Simulation summary

Calculations on the gas-phase protolysis Co(acac)2 + HCOOH → Co(HCOO)(acac) + Hacac (Hacac: acetylacetone (enol), acac: acetylacetonate) with transition-state theory with Eckart tunneling on PBE0-D3(BJ)//ωB97X-D3(BJ) (remark: the same calculation in ωB97M-V missed its lab check on rates; overstated, as the saddle lies below the reactants) yield a base-10 logarithm of the limiting high-pressure rate constant k_∞ in cm³ molecule⁻¹ s⁻¹ at 100 °C of -13.9, a base-10 logarithm of the limiting high-pressure rate constant k_∞ in cm³ molecule⁻¹ s⁻¹ at 200 °C of -13.9, a base-10 logarithm of the limiting high-pressure rate constant k_∞ in cm³ molecule⁻¹ s⁻¹ at 300 °C of -14.0 and a base-10 logarithm of the limiting high-pressure rate constant k_∞ in cm³ molecule⁻¹ s⁻¹ at 400 °C of -14.0.

With scalar-relativistic CCSD(T), we obtain for a pair of neutral S and Cu atoms in vacuum (lowest electronic state found, relative to the separated-atom limit) (remark: not checked against measurements) an interaction energy at a separation of 0.2 Å of 8811.8 eV, an interaction energy at a separation of 0.25 Å of 5505.9 eV, an interaction energy at a separation of 0.35 Å of 2404.7 eV, an interaction energy at a separation of 0.4 Å of 1668.9 eV, an interaction energy at a separation of 0.45 Å of 1201.2 eV and an interaction energy at a separation of 0.5 Å of 892.2 eV.